Si(SO₄)₂ in R3̄
functional: r²SCAN+D4
calculated density: 2.95 g/cm³
signed distance to the hull of all other phases (positive above): -34 meV atom⁻¹

La₆O₈(O₂) in Cm
functional: r²SCAN
calculated density: 6.48 g/cm³
cohesive energy: 6.66 eV per atom

Ca₃NCl₃ in Pm3̄m
functional: r²SCAN+rVV10
calculated density: 2.61 g/cm³
signed distance to the hull of all other phases (positive above): 159 meV atom⁻¹
cohesive energy: 4.32 eV per atom

YbPtSi in Pnma
functional: r²SCAN
calculated density: 12.04 g/cm³
signed distance to the hull of all other phases (positive above): -62 meV atom⁻¹
cohesive energy: 5.28 eV per atom
D(EF): 0.94 per eV per atom

half-Heusler MgPdSb
functional: r²SCAN
calculated density: 6.72 g/cm³
signed distance to the hull of all other phases (positive above): -52 meV atom⁻¹
cohesive energy: 3.45 eV per atom
D(EF): 0.40 per eV per atom

Ba₃S₂F₂ in R3̄m
functional: r²SCAN+rVV10
calculated density: 4.53 g/cm³
signed distance to the hull of all other phases (positive above): 14 meV atom⁻¹
cohesive energy: 5.28 eV per atom

LuIrB4 in Cmmm
functional: r²SCAN
calculated density: 11.43 g/cm³
signed distance to the hull of all other phases (positive above): -42 meV atom⁻¹
cohesive energy: 6.69 eV per atom
D(EF): 0.16 per eV per atom

CoCuGe in P4/nmm
functional: r²SCAN
calculated density: 8.41 g/cm³
signed distance to the hull of all other phases (positive above): 109 meV atom⁻¹
cohesive energy: 4.13 eV per atom
D(EF): 0.31 per eV per atom

Th₄CN₃ in Pm3̄m
functional: r²SCAN
calculated density: 11.43 g/cm³
signed distance to the hull of all other phases (positive above): 1 meV atom⁻¹
cohesive energy: 7.13 eV per atom
D(EF): 0.39 per eV per atom

Cs₂PdCd₆ in C2/m
functional: r²SCAN+rVV10
calculated density: 5.28 g/cm³
cohesive energy: 1.65 eV per atom
D(EF): 0.486 per eV per atom

YNiCd in P6̄2m
functional: r²SCAN
calculated density: 7.28 g/cm³
cohesive energy: 3.63 eV per atom
D(EF): 0.819 per eV per atom

Ir₃Zn₂B₂ in P4̄m2
functional: r²SCAN
calculated density: 14.17 g/cm³
cohesive energy: 5.46 eV per atom
D(EF): 0.295 per eV per atom

Cs₂Pt₃Tl₅ in R3̄m, without spin polarization
functional: r²SCAN
calculated density: 7.58 g/cm³
cohesive energy: 3.12 eV per atom
D(EF): 0.282 per eV per atom

YCuSb in F4̄3m
functional: r²SCAN
calculated density: 6.83 g/cm³
cohesive energy: 4.18 eV per atom
D(EF): 0.453 per eV per atom

NiPdO4 in P2/c
functional: r²SCAN+rVV10
calculated density: 6.77 g/cm³
cohesive energy: 4.12 eV per atom

YGaSe₂ in R3̄m
functional: r²SCAN
calculated density: 4.95 g/cm³
signed distance to the hull of all other phases (positive above): 136 meV atom⁻¹
cohesive energy: 4.41 eV per atom